compound  system  method  remark  quadrupole coupling C_Q of ⁷¹Ga [MHz]
a-InGaZnO<sub>4</sub> obtained at a quenching rate of 270 K ps⁻¹  Ga atom (bonded to 4 O; 3.61 Å from the defect) at an O vacancy holding two H (charge +2; as one H on metal and a hydroxyl; the missing O was bonded to 2 In and 2 Zn; nearest metals Zn at 1.7 Å, Zn at 1.9 Å, In at 2.9 Å, In at 3.4 Å and Ga at 3.5 Å)  HSE06 on r2SCAN geometries  such values missed their lab check; a learned potential made the glass; includes a lasting rearrangement of the glass  -11.4